- orthorhombic Mg2InAsN4 (#31): Boltzmann equation in r²SCAN Wigner coherence term as a fraction of the total lattice thermal conductivity at room temperature (r2SCAN, Boltzmann transport) 0.41 %, κ_ph anisotropy (most conductive over least conductive direction) at room temperature in r2SCAN 1.32, smallest principal value of the lattice thermal conductivity tensor at room temperature calculated with the r²SCAN functional 30.63 W m-1 K-1, mean relative phonon linewidth at room temperature (r2SCAN) 0.5 %, orientation-averaged phonon thermal conductivity at room temperature from r²SCAN Boltzmann transport calculations 37.00 W m-1 K-1
- tetragonal BaSe2S (#113): Boltzmann equation in r²SCAN Wigner coherence term as a fraction of the total lattice thermal conductivity at room temperature (r2SCAN, Boltzmann transport) 9.49 %, max-to-min anisotropy ratio of the phonon thermal conductivity at room temperature from r²SCAN BTE calculations 1.14, smallest principal value of the lattice thermal conductivity tensor at room temperature from the Boltzmann transport equation with r²SCAN 0.98 W m-1 K-1, average frequency-normalised phonon linewidth at room temperature (Boltzmann transport, r2SCAN) 3.62 %, orientation-averaged phonon thermal conductivity at room temperature from r²SCAN Boltzmann transport calculations 1.08 W m-1 K-1